HSE06 ΔSCF on r2SCAN geometries gives the Au interstitial (Auᵢ) in monoclinic hafnium dioxide (charge +3, atom: Hf with 7 O at 2.01 to 2.28 Å and 1 Au at 2.64 Å, 2.6 Å from the defect) (remark: such values missed their lab check, which had only other elements; the frozen core may make Hf's shifts 10 to 20% too large) an EB(Hf 4f) − EB(Hf 4f, perfect crystal) of 0.79 eV. HSE06 hybrid DFT gives HfPtGa intermetallic (P6̄2c, #190) (r2SCAN lattice parameters and atomic positions) a ⟨vF⟩ of 3.04 ×10⁵ m/s. RPBE on rescaled r2SCAN geometries predicts that a freestanding 0.61 nm (111) film of CoSi₂ (cobalt disilicide) (Fm3̄m, #225) (slab of 6 atomic planes cleaved to leave Si 0.77 Å above the underlying Co plane on each face, conduction along [12̄1] at 300 K) (remark: not checked against measurements) has a conductance per unit width in the ballistic limit of 8.09 G₀/nm, a ballistic conductance per unit cross-sectional area of 1.01 ×10¹⁵ S/m², a Sharvin conductance per unit area relative to the bulk value of 1.26 and a bulk-normalized conductivity (CRTA, same τ as bulk) of 1.06. r2SCAN + T-matrix and Boltzmann transport predicts that a P-for-N substitution (PN) in wurtzite aluminum nitride (P6₃mc, #186) (orientation-averaged, 1E20 defects/cm3, defect charge +1 e, 1 unpaired e⁻, free-carrier scattering not included) (remark: this method missed its lab check on dopants that give free carriers; the defect's scattering is probably a little low; leaves out scattering by the defect's spin or reorientation) has a reduction in lattice thermal conductivity at 300 K of 67 % and an added lattice thermal resistivity Δ(1/κL) at 300 K of 6.0 m K/kW. HSE06 ΔSCF on r2SCAN+rVV10 geometries gives a C atom (in C7H11HfN; bonded to H, 2 C and Hf; one of 5 alike) of the adsorbed product of the step O-Hf(C5H5)(NMe2)2* + H → O-Hf(C5H5)(NMe2)* + HNMe2 (earlier: HfCp(NMe2)3 binds at O-H and loses NMe2 as HNMe2) on α-cristobalite SiO2(101) with 4.9 single silanols per nm² (coverage 0.61 per nm²) (remark: its lab check passed, but had no case like this; the product may have lower forms) a BE(C 1s) relative to E_vac of the surface prior to adsorption (single-line experimental calibration) of 289.74 eV. transition-state theory with Eckart tunneling on r2SCAN-D4//ωB97X-D3(BJ) gives the abstraction SnCl₄(g) + H(g) → SnCl₃(g) + HCl(g) a log₁₀ of the second-order rate constant (cm³ molecule⁻¹ s⁻¹) in the infinite-pressure limit at 100 °C of -10.0, a log₁₀ of the second-order rate constant (cm³ molecule⁻¹ s⁻¹) in the infinite-pressure limit at 200 °C of -10.0, a log₁₀ of the second-order rate constant (cm³ molecule⁻¹ s⁻¹) in the infinite-pressure limit at 300 °C of -9.9 and a log₁₀ of the second-order rate constant (cm³ molecule⁻¹ s⁻¹) in the infinite-pressure limit at 400 °C of -9.9. ωB97M(2)//PBE0-D3(BJ) predicts that the gas-phase reaction Mg(OtBu)2 → Mg(OH)(OtBu) + Me2C=CH2 (remark: not checked against measurements) has a ΔH^‡(298 K), single step of 263.4 kJ mol⁻¹. PBEsol on r2SCAN geometries gives the CTB on (111) in ZnTe (zinc telluride) (F4̄3m, #216) (rotation-type twin, free-carrier density 10×10²⁰ h⁺/cm³) (remark: not checked against measurements) a fault energy per unit area of 11.0 mJ/m². HSE06 on r2SCAN geometries gives an O atom (bonded to 4 Zn; 2.91 Å from the defect) at interstitial H (charge -1; as a hydroxyl; nearest metals Ga at 2.3 Å, Zn at 2.5 Å, Zn at 2.5 Å, Zn at 2.5 Å and Ga at 2.6 Å) in amorphous In-Ga-Zn-O (In:Ga:Zn = 4:2:3) (remark: such values missed their lab check; a learned potential made the glass; it may ionize in a larger cell; metals trap two of the electrons, and in HSE06 such forms are almost never as stable as charge +1) a ¹⁷O quadrupolar coupling constant C_Q of -2.35 MHz. ωB97M-V//ωB97X-D3(BJ) predicts that the gas-phase dissociative electron attachment e⁻ + SiH(NHtBu) → SiH + NHtBu⁻ (remark: not checked against measurements) has a thermochemical threshold Eth(0 K) of 3.64 eV. r2SCAN meta-GGA gives wurtzite AlN with an In cation site fraction of 16.7% and every dopant column along c fully occupied (σ = 0, Al₄₀In₈N₄₈ supercell) a c-axis longitudinal speed of sound under open-circuit conditions of 9.58 km s⁻¹. ωB97M-V//r2SCAN+rVV10 predicts that the etch reaction NiF2(s) + CH4(g) → NiF(CH3)(g) + HF(g) of crystalline NiF₂ (P42/mnm) (remark: only r2SCAN+rVV10 has a lab check's verdict) has an energy of the overall reaction per atom removed of 4.73 eV. DFT-LDA predicts that wurtzite GaN co-doped with Mg (16.7% of cation sites) and Ge (16.7% of cation sites) (fully relaxed, single Ga₃₂Mg₈Ge₈N₄₈ SQS) (remark: not checked against measurements) has a square of the thickness-mode electromechanical coupling factor kt of 2.5 %. scalar-relativistic ωB97M-V gives an isolated pair of neutral Mg and Y atoms (lowest electronic state found, head-on collision, by centre-of-mass energy) (remark: not checked against measurements) an internuclear separation at closest approach for E = 1 eV of 2.539 angstrom, an internuclear separation at closest approach for E = 3 eV of 2.120 angstrom, an internuclear separation at closest approach for E = 10 eV of 1.679 angstrom, an internuclear separation at closest approach for E = 30 eV of 1.338 angstrom, an internuclear separation at closest approach for E = 100 eV of 0.996 angstrom and an internuclear separation at closest approach for E = 300 eV of 0.718 angstrom. r2SCAN meta-GGA gives an O atom (bonded to 1 In and 2 Ga; 3.74 Å from the defect) at interstitial H (charge -1; as H on metal; nearest metals Ga at 1.8 Å, In at 2.0 Å, In at 2.7 Å, In at 3.0 Å and Ga at 3.0 Å) in amorphous In-Ga-Zn oxide (In:Ga:Zn = 2:2:1) (remark: not checked against measurements; a learned potential made the glass; usually not the lowest form at this charge; without the cell's charged background, about 0.2 eV higher per unit of positive charge; with the core hole its sign may differ) an O 1s BE shift (initial state only) vs. mean O BE of the defect-free film of -0.03 eV and a defect-induced initial-state shift in the O 1s binding energy of the same atom of -0.25 eV. r2SCAN+rVV10 gives HCOOH adsorbed on β-Si3N4(0001) with 6.0 OH and 6.0 NH per nm² (coverage 0.67 per nm², intact) (remark: the surface is metastable, as it has a lower form) a shortest H-bond length, O-H···O, measured from the adsorbate's H to the acceptor O of 1.71 angstrom, a largest change in C-O bond length on adsorption of -0.032 angstrom, a largest change in O-H bond length on adsorption of 0.023 angstrom and a largest change in C-H bond length on adsorption of -0.001 angstrom.